First-principles data

With r2SCAN on HSE06 geometries, we obtain for a defect pair of Si-site Ge and a native O interstitial (Ge_{Si}–O_{i}) in α-quartz SiO2 [P3_221, trigonal] (charge -1, spin 1/2, about C1 symmetry, nucleus: O with 2 Si at 1.59 to 1.62 Å, 4.49 Å from the atom with the most spin) a ¹⁷O CQ of -5.65 MHz and an atomic spin population (Voronoi partitioning) of 0.016 electrons.
Calculations on Al-site Fe (FeAl) in alpha-Al2O3 (charge -2, spin 3/2, about C3 symmetry, nucleus: O with 3 Al at 1.77 to 1.87 Å and 1 Fe at 2.02 Å, 2.02 Å from the atom with the most spin, mean of 3 alike) with r2SCAN on HSE06 geometries yield a ¹⁷O CQ of 2.03 MHz and an atomic spin population (Voronoi partitioning) of 0.028 electrons.
With r2SCAN on HSE06 geometries, we obtain for Hf-site Cr (CrHf) in monoclinic HfO2 [P2_1/c, monoclinic] (charge +2, spin 1, about C1 symmetry, nucleus: O with 3 Hf at 2.17 to 2.41 Å and 1 Cr at 2.18 Å, 2.18 Å from the atom with the most spin) (remark: a lower, rearranged state exists) a ¹⁷O CQ of -2.17 MHz and an atomic spin population (Voronoi partitioning) of 0.060 electrons.
Calculations on a defect pair of an O-site vacancy and interstitial H (V_{O}–H_{i}) in α-quartz GeO2 [P3_121, trigonal] (charge 0, spin 1/2, about C1 symmetry, nucleus: O with 1 H at 0.98 Å and 2 Ge at 1.80 to 2.17 Å, 3.75 Å from the atom with the most spin) with r2SCAN on HSE06 geometries (remark: this charge is never the stable one) yield a ¹⁷O CQ of 8.17 MHz and an atomic spin population (Voronoi partitioning) of 0.018 electrons.
Calculations on interstitial N (N_{i}) in bixbyite In2O3 (charge +1, spin 1, about C1 symmetry, nucleus: O with 4 In at 2.17 to 2.23 Å, 2.72 Å from the atom with the most spin) with DD-PBE0 on HSE06 geometries (remark: the sign means little, as η is near 1) yield a ¹⁷O CQ of -1.42 MHz.
Calculations on a defect pair of In-site Sn and a Ga-site vacancy (SnIn–VGa) in InGaZnO4 [P2/m, monoclinic] (Ga and Zn ordered in rows, charge -1, spin 1/2, on the In site with 6 O at a mean 2.19 Å, about C1 symmetry, nucleus: O with 2 Ga at 1.91 Å and 1 Zn at 1.99 Å, 2.59 Å from the atom with the most spin) with r2SCAN on HSE06 geometries yield a ¹⁷O CQ of 4.46 MHz and an atomic spin population (Voronoi partitioning) of 0.049 electrons.
Calculations on a defect pair of Ti-site Al and an O-site vacancy (AlTi–VO) in rutile TiO2 [P4_2/mnm, tetragonal] (charge 0, spin 1/2, about C1 symmetry, nucleus: O with 1 Al at 1.76 Å and 2 Ti at 1.84 to 2.01 Å, 2.01 Å from the atom with the most spin) with r2SCAN on HSE06 geometries yield a ¹⁷O CQ of 1.29 MHz and an atomic spin population (Voronoi partitioning) of 0.008 electrons.
Calculations on an oxygen–zinc divacancy (VO–VZn) in zincite (ZnO) (charge +1, spin 1/2, about C1 symmetry, nucleus: O with 4 Zn at 1.95 to 1.98 Å, 3.02 Å from the atom with the most spin) with r2SCAN on HSE06 geometries yield a ¹⁷O CQ of -0.61 MHz and an atomic spin population (Voronoi partitioning) of 0.043 electrons.
With HSE06, we obtain for N on O's site next to interstitial H in monoclinic ZrO2 [P21/c] (charge +1, spin 1/2, on the O site with 3 Zr at a mean 2.09 Å, about C1 symmetry, nucleus: O with 3 Zr at 2.05 to 2.20 Å, 2.64 Å from the atom with the most spin) (remark: this charge is never the stable one; the sign means little, as η is near 1) a ¹⁷O CQ of -1.32 MHz and an asymmetry parameter of the electric-field-gradient (EFG) tensor of 0.99.
With r2SCAN on HSE06 geometries, we obtain for O-site N (NO) in zircon-type HfSiO4 (charge +2, spin 1/2, about C1 symmetry, nucleus: O with 1 Si at 1.60 Å and 2 Hf at 2.14 to 2.31 Å, 2.8 Å from the atom with the most spin) (remark: a lower, rearranged state exists) a ¹⁷O CQ of -2.59 MHz and an atomic spin population (Voronoi partitioning) of 0.030 electrons.
With r2SCAN on HSE06 geometries, we obtain for a Zr-site vacancy (VZr) in ordered Hf0.5Zr0.5O2 [Pc, monoclinic] (polar orthorhombic phase, Hf and Zr in alternate (001) planes, charge -3, spin 1/2, about C1 symmetry, nucleus: O with 1 Hf at 2.12 Å, 1 Zr at 2.13 Å and 1 O at 2.20 Å, with the most spin) (remark: this charge is never the stable one) a ¹⁷O CQ of -12.7 MHz and an atomic spin population (Voronoi partitioning) of 0.772 electrons.
With r2SCAN on HSE06 geometries, we obtain for a defect pair of Si-site Ge and interstitial O (Ge_{Si}–O_{i}) in beta-Si3N4 [P6_3/m, hexagonal] (charge -1, spin 1/2, about C1 symmetry, nucleus: O with 1 Si at 1.76 Å, part of the defect and with the most spin) (remark: this charge is never the stable one) a ¹⁷O CQ of -11.3 MHz and an atomic spin population (Voronoi partitioning) of 0.722 electrons.